InSnBi in I4mm, (1 0 0) surface plane, 3.6 Å slab | r²SCAN+SOC | electronic DOS in a window of about ±0.2 eV centered on the Fermi energy 0.568 states/eV per atom
CoAg2Al2 in R3m | HSE06 | electronic DOS in a window of about ±0.2 eV centered on the Fermi energy 0.283 states/eV per atom | spin polarization near the Fermi level -26.78 % | largest on-site spin moment 1.946 Bohr magnetons
TiNb2CN2 in I4/mmm, (1 1 0) surface plane, 6.5 Å slab | HSE06 | electronic DOS in a window of about ±0.2 eV centered on the Fermi energy 0.276 states/eV per atom
Au2CuZn4 in R-3m, (0001) surface plane, 20.4 Å slab | r²SCAN+SOC | electronic DOS in a window of about ±0.2 eV centered on the Fermi energy 0.254 states/eV per atom